crystal, symmetry, functional, ΔEf [eV per atom]
Ti3MoN2, Imm2, r2SCAN, -1.19